Simulation summary

Task: estimate the DFT (PBEsol) result for an isolated W adatom on one Ru layer pseudomorphic with Pt(111) (remark: the added element's arrangement is assumed).
Answer: energy of the hcp hollow relative to the fcc hollow -0.128 eV